Calculated properties

amorphous InGaZnO4 with a low mass density of 4.75 g cm⁻³, O atom (bonded to 2 In, 1 Ga and 1 Zn; 3.09 Å from the defect) at an O vacancy (charge 0; the missing O was bonded to 1 In and 3 Zn; nearest metals Zn at 1.6 Å, In at 1.6 Å, Zn at 2.3 Å, Zn at 3.0 Å and Zn at 3.1 Å)
functional: HSE06 on r²SCAN geometries
remark: such values missed their lab check; a learned potential made the glass; includes a lasting rearrangement of the glass
C_Q(¹⁷O): -3.06 MHz